DFT results

We ran PBEsol on FeRuMg2O6 [#146] (R3 order with 23% unlike pairs) (remark: doubtful) and found that its heat of formation is -1.7 eV per atom.

When ordered AlAs0.5Sb0.5 [#160] is calculated with SevenNet-l3i5 (machine-learned potential), the average volume per atom is 27 Å3/atom.

We ran GW (G0W0 from PBE) on Al2GaSb3 [#156] and found that its calculated lowest direct band-gap energy E_dir is 1.048 eV.

When PdPtSi [#62] is calculated with PBEsol, the heat of formation is -0.8 eV per atom.

When ordered Al0.5In0.5CrO4 [#164] is calculated with MS-PBEl, the harmonic mean of the directional hole effective masses is 3.061 m_e.

When C2H4N4 [#14] (at 0.5 GPa) is calculated with optB88-vdW, the harmonic mean of the directional hole effective masses is 5.053 m_e.

We ran GFN1-xTB (tight binding) on Nb8Cd [I4/mmm] and found that its single-crystal elastic constant C44 is 43.33 GPa, its isotropic Poisson ratio (VRH) is 0.329, its polycrystalline longitudinal sound velocity is 3.878 km s⁻¹, its shear sound speed (polycrystalline) is 1.956 km s⁻¹ and its θD from elastic constants is 245.3 K.

We ran PBEsol on Ga5N3As2 [#139] and found that its average volume per atom is 14 Å3/atom.

We ran r2SCAN on μ-Co7Nb6 [#166] (at 10 GPa) and found that its a-axis lattice constant is 4.798 Å, its cell length c is 25.37 Å, its ρ is 9.551 g/cm3, its average nearest-neighbor distance is 2.478 Å, its minimum first-shell coordination distance d_min of Co is 2.357 Å and its longest Co bond length in the first coordination shell is 2.888 Å.

We ran GLLB-SC on Pb6STe5 [#12] (-1% biaxial strain in the (010) plane) (remark: doubtful) and found that its harmonic mean of the directional hole effective masses is 0.152 m_e.

When InLaCa2Si [#107] is calculated with r2SCAN, the heat of formation is -0.4 eV per atom.

When ZnSnPbSe3 [#107] is calculated with PBEsol+SOC (remark: doubtful: it includes the strain energy of another functional's geometry), the heat of formation is -0.4 eV per atom.